Calculated properties

h-BN in P6<sub>3</sub>/mmc, Be<sub>B</sub>–Si<sub>B</sub> center, 0 charge state, lattice parameters fixed at experimental values; DFT-r2SCAN; net atomic charge from Bader analysis for one B atom 3.3 Å from the center of the defect: 2.22 e; mean Bader charge per atom for 4 B atoms lying 3.4 Å from the defect center: 2.22 e; mean Bader charge per atom for 2 B atoms lying 3.8 Å from the defect center: 2.21 e; net atomic charge from Bader analysis for one B atom 3.9 Å from the center of the defect: 2.22 e
added boron atom in amorphous Ru<sub>50</sub>Ta<sub>50</sub>, in one cell, at the highest saddle of the easiest endless path, with nearby atoms Ru 2.05, Ru 2.07, Ta 2.21, Ta 2.22, Ru 2.50, Ta 2.51, Ta 2.70 Å away; DFT-r2SCAN (remark: a learned potential made the glass); QTAIM charge on B: -0.69 e; estimated partial volume per B atom: 7.5 Å^3; Δr<sub>max</sub> over all host atoms (found for Ta): 0.88 Å
Ti<sub>2</sub>AlN in P6<sub>3</sub>/mmc, V_Al–B complex, B adjacent to 6 Al and 6 Ti; DFT-r2SCAN; net Bader charge of boron: -1.60 e; volume of the B atom's Bader basin: 19.5 Å^3
added boron atom in amorphous TaN, one periodic cell, energetically preferred site, d(Ta) = 2.13, 2.14, 2.20, 2.27, 2.31, 2.42 Å; DFT-r2SCAN (remark: a most stable site has a host atom moved to another place, and a lower one may have been missed; a learned potential made the glass); QTAIM charge on B: -1.67 e; estimated partial volume per B atom: 6.6 Å^3; Δr<sub>max</sub> over all host atoms (found for N): 3.80 Å